Calculated properties

a freestanding (010)-oriented antipolar Pbca HfO$_2$ thin film with a thickness of 5 cation layers (indices defined for lattice constants 10.0, 5.2, 5.0 Å, nothing adsorbed) was studied in one-shot HSE06 on r²SCAN+rVV10 orbitals and geometries (remark: not checked against measurements; the k-mesh can miss a band edge), where its average bulk-based EA of the two surfaces equals 3.87 eV. Within one-shot HSE06 on r²SCAN+rVV10 orbitals and geometries, a freestanding ($\bar{1}$01)-oriented monoclinic Hf$_{0.5}$Zr$_{0.5}$O$_2$ (P21/c) thin film with a thickness of 8 cation layers (Hf/Zr alternating plane by plane, after adsorption of 3 HF per side per 35 Å² cell) (remark: not checked against measurements; sensitive to the arrangement of H; the k-mesh can miss a band edge) is found to have an average bulk-based EA of the two surfaces of 3.34 eV.